When near-interface O vacancy in HfO2/GaN(0001) (interface 2 between GaN (N face, (000-1)) and amorphous HfO2, 2.1 Å into the HfO2, 3 Hf nearest neighbours) is calculated with HISS (remark: one site in one model; the same calculation in HSE06 missed its lab check), the transition level above valence band of GaN (+1/0) is 3.24 eV.

When substitutional Mg on the Ga site near the interface of Al2O3 on GaN(0001) (at a depth of 3.5 Å in GaN, measured from interface 1 between its Ga face (0001) and Al2O3) is calculated with HSE06 hybrid DFT (remark: one site in one model; a metastable level; involves a charge at which the stack's own anions bond to each other; this method missed its lab check), the transition level above valence band of GaN (+1/0) is 0.58 eV.

When a near-interface interstitial H atom in the Si3N4-on-GaN(1-100) stack (0.0 Å into GaN off interface 2, relaxed to 1 N bond(s) at charge +1 and to 1 Si bond(s) at charge -1) is calculated with HISS (remark: one site in one model; a metastable level in HSE06; the defect moves or rebonds away from this site; the H stays a proton, with its electrons on the stack's own atoms; its depth differs with its charge; the same calculation in HSE06 missed its lab check), the transition level above valence band of GaN (0/-1) is 3.45 eV.

We ran HSE06 hybrid DFT on a Ga dangling bond (backed by three N) with added Cl near the interface of SiO2 on GaN(1-100) (0.6 Å into the GaN from interface 1) (remark: one site in one model; a lower structure may be missing; the passivant also bonds to other atoms; its depth differs with its charge; this method missed its lab check) and found that its transition level above valence band of GaN (+2/0) is 0.23 eV.

We ran TASK on an O vacancy with added NH near the interface of Al2SiO5 on GaN(0001) (0.8 Å into the amorphous Al2SiO5 from interface 1, the Ga face, (0001), of GaN against Al2SiO5) (remark: one site in one model; the same calculation in HSE06 missed its lab check) and found that its transition level above valence band of GaN (+2/0) is 0.46 eV.